Computed values

Formula; System; Functional; Remark; Result
amorphous InGaZnO4 of low density (4.75 g/cm³); "In atom (bonded to 5 O; to 6 O without the defect; 2.42 Å from the defect) at an O vacancy (charge 0; the missing O was bonded to 3 In; nearest metals In at 1.9 Å, In at 2.1 Å, In at 2.4 Å, Ga at 3.3 Å and Ga at 3.6 Å)"; r2SCAN; "not checked against measurements; a learned potential made the glass; with the core hole its sign may differ"; "initial-state In 1s core-level binding energy shift relative to the In average in the defect-free film 0.35 eV; defect-induced initial-state shift in the In 1s binding energy of the same atom 0.68 eV"
amorphous In-Ga-Zn oxide (In:Ga:Zn = 4:1:1); "In atom (neighbours O at 2.12, 2.14, 2.15 and 2.15 Å; H at 1.81 Å; nearest metal In at 3.17 Å; 1.81 Å from the defect) at interstitial H (charge -1; as H on metal; nearest metals In at 1.8 Å, In at 2.0 Å, In at 2.4 Å, In at 3.2 Å and In at 3.6 Å)"; r2SCAN; "not checked against measurements; a learned potential made the glass; the structure isn't a minimum in HSE06; usually not the lowest form at this charge; includes a lasting rearrangement of the glass; without the cell's charged background, about 0.2 eV higher per unit of positive charge; with the core hole its sign may differ"; "initial-state In 1s core-level binding energy shift relative to the In average in the defect-free film 0.38 eV; defect-induced initial-state shift in the In 1s binding energy of the same atom 0.09 eV"
amorphous indium gallium zinc oxide with an atomic ratio of In:Ga:Zn = 3:1:1; "In atom (bonded to 5 O; 3.86 Å from the defect) at an O vacancy holding two H (charge +2; as one H on metal and a hydroxyl; the missing O was bonded to 3 In; nearest metals In at 1.8 Å, In at 2.5 Å, In at 2.7 Å, Zn at 3.3 Å and In at 3.5 Å)"; r2SCAN; "not checked against measurements; a learned potential made the glass; without the cell's charged background, about 0.2 eV higher per unit of positive charge; with the core hole its sign may differ"; "initial-state In 1s core-level binding energy shift relative to the In average in the defect-free film 0.09 eV; defect-induced initial-state shift in the In 1s binding energy of the same atom -0.15 eV"
In-Ga-O in the amorphous phase (In:Ga at. ratio 1:5); "In atom (bonded to 5 O; 3.35 Å from the defect) at an O vacancy holding one H (charge -1; as H on metal; the missing O was bonded to 1 In and 3 Ga; nearest metals Ga at 1.5 Å, Ga at 2.1 Å, Ga at 2.1 Å, In at 2.3 Å and In at 3.5 Å)"; r2SCAN; "not checked against measurements; a learned potential made the glass; metals trap two of the electrons, and in HSE06 such forms are almost never as stable as charge +1; without the cell's charged background, about 0.2 eV higher per unit of positive charge; with the core hole its sign may differ"; "initial-state In 1s core-level binding energy shift relative to the In average in the defect-free film -0.22 eV; defect-induced initial-state shift in the In 1s binding energy of the same atom 0.05 eV"
amorphous In-Ga-Zn oxide (In:Ga:Zn = 3:1:2); "In atom (neighbours O at 2.03, 2.24, 2.25 and 2.28 Å; H at 1.74 Å; nearest metal Zn at 2.99 Å; 1.74 Å from the defect) at interstitial H (charge -1; as H on metal; nearest metals In at 1.7 Å, Zn at 2.4 Å, Zn at 2.4 Å, Zn at 2.5 Å and In at 2.8 Å)"; r2SCAN; "not checked against measurements; a learned potential made the glass; usually not the lowest form at this charge; without the cell's charged background, about 0.2 eV higher per unit of positive charge; with the core hole its sign may differ"; "initial-state In 1s core-level binding energy shift relative to the In average in the defect-free film 0.34 eV; defect-induced initial-state shift in the In 1s binding energy of the same atom 0.02 eV"
amorphous indium gallium zinc oxide with an atomic ratio of In:Ga:Zn = 3:2:1; "In atom (neighbours O at 2.03, 2.08, 2.12, 2.33 and 2.36 Å; nearest metal In at 3.28 Å), melt-quench model no. 1, without defects"; r2SCAN; "not checked against measurements; a learned potential made the glass"; initial-state In 1s core-level binding energy shift relative to the In average in the defect-free film 0.35 eV
In-Zn-O in the amorphous phase (In:Zn at. ratio 1:1); "In atom (bonded to 5 O; 3.09 Å from the defect) at an O vacancy holding one H (charge +1; as H on metal; the missing O was bonded to 1 In and 3 Zn; nearest metals Zn at 1.9 Å, Zn at 2.0 Å, Zn at 2.1 Å, Zn at 2.7 Å and In at 3.0 Å)"; r2SCAN; "not checked against measurements; a learned potential made the glass; includes a lasting rearrangement of the glass; without the cell's charged background, about 0.2 eV higher per unit of positive charge; with the core hole its sign may differ"; "initial-state In 1s core-level binding energy shift relative to the In average in the defect-free film -0.13 eV; defect-induced initial-state shift in the In 1s binding energy of the same atom -0.18 eV"
In-Ga-O in the amorphous phase (In:Ga at. ratio 3:1); "In atom (bonded to 5 O; 3.26 Å from the defect) at an O vacancy holding two H (charge 0; as two H on metals; the missing O was bonded to 3 In; nearest metals In at 1.9 Å, In at 2.1 Å, In at 2.1 Å, In at 3.7 Å and In at 3.7 Å)"; r2SCAN; "not checked against measurements; a learned potential made the glass; with the core hole its sign may differ"; "initial-state In 1s core-level binding energy shift relative to the In average in the defect-free film 0.15 eV; defect-induced initial-state shift in the In 1s binding energy of the same atom 0.12 eV"